Calculated properties

Q: What does r2SCAN give for iron metagermanate [P1̄, #2]?
A: The formation energy is -1.61 eV atom⁻¹.

Q: What does r2SCAN, from the optical spectrum give for TiTaS₄ [P2/m, #10]?
A: The ωp,intra is 3.43 eV.

Q: What does HSE06 with spin-orbit coupling give for AuInTe₂ [I4̄2d, #122]?
A: The Eg (HSE06+SOC) is 0.00 eV, the signed inversion gap at the HSE06 level (positive if normal, negative if inverted) is -0.19 eV and the topological bandgap Eg,topo (HSE06) is 0.00 eV.

Q: What does r2SCAN give for TbAgSe2 [P212121]?
A: The average volume per atom is 25.0 Å^3/atom.

Q: What does r2SCAN give for CuZn₂GaS₄ [I4̄2m, #121]?
A: The net magnetic moment μ is 0.00 Bohr magnetons per atom.

Q: What does r2SCAN give for NaLi₂CaF₅ [P4/mmm, #123]?
A: The formation energy is -3.40 eV atom⁻¹.

Task: estimate the r2SCAN result for Mg₂CdZn₃ [R3̄m, #166].
Answer: formation energy -0.09 eV atom⁻¹

Task: estimate the r2SCAN+rVV10 result for CsSnIBr₂ [Pmc2₁, #26].
Answer: net magnetic moment μ 0.00 Bohr magnetons per atom

Task: estimate the r2SCAN+D4 result for yttrium oxycyanamide [P3̄m1, #164].
Answer: computed lowest direct bandgap 4.39 eV

Task: estimate the r2SCAN result for LuSbO₄ [I4₁/a, #88].
Answer: hole effective mass in the heaviest direction 15.29 m0, splitting between the top two valence bands at the VBM 0.04 eV, minimum energy separation to the next conduction band for states near the CBM 2.34 eV, minimum VB1–VB2 splitting over states near the VBM 0.00 eV, splitting between the spin-up and spin-down conduction band minima 0.00 eV and magnitude of the exchange splitting of the valence band edge 0.00 eV

Task: estimate the r2SCAN result for Pt2BiSb [P-6m2].
Answer: resistivity ρ at 300 K 16.4 μΩ·cm

Q: What does r2SCAN+rVV10 give for Na₂CdSiSe₄ [I4̄2m, #121]?
A: The formation energy is -0.92 eV atom⁻¹.